DFT results

crystal, space group, case, theory, surface energy σ [J/m²]
LiHgZnInSe2S2, P1, (1-10) surface, r2SCAN+rVV10, 0.60
NiAl3, C2/m, "(11-3) surface, no spin", r2SCAN meta-GGA, 1.25
Ac4AsP3, Pm-3m, (310) surface, r2SCAN meta-GGA, 0.85
Mg₂CdS₃, Cmc2₁, (310) face, r2SCAN meta-GGA, 0.56
Ag₂MgGeSe₄, I-4, (101) face, r2SCAN meta-GGA, 0.36
NiPd₃Be₄, P4/mmm, "(001) face, spin-restricted", r2SCAN meta-GGA, 2.03
CsSiF₅, C2, (110) face, r2SCAN+rVV10, 0.16
Ag₃₁CuS₁₆, Amm2, (010) face, r2SCAN meta-GGA, 0.51